Computed values

When monoclinic ordered CuSiAs1.5P0.5 (#5) is calculated with r2SCAN meta-GGA, the resistivity times mean free path along worst axis is 19.6 ×10⁻¹⁶ Ω m².